amorphous InGaZnO4 cooled from the melt at 3 K/ps, Zn atom (neighbours O at 1.91, 1.95 and 2.01 Å; nearest metal Zn at 2.84 Å; 1.88 Å from the defect) at an O vacancy with one H 2.8 Å away (charge 0; as H on metal; the missing O was bonded to 1 Ga and 3 Zn; the metals nearest to the vacant site are Zn at 1.9 Å, In at 2.2 Å, Zn at 2.6 Å, Zn at 2.7 Å and Zn at 3.1 Å); LAK on r²SCAN geometries (remark: a learned potential made the glass; it may ionize in a larger cell; this form is never the stable one in HSE06); net s spin on the atom (in its PAW sphere): 0.054 electrons; net p spin on the atom (in its PAW sphere): 0.044 electrons; net d spin on the atom (in its PAW sphere): 0.000 electrons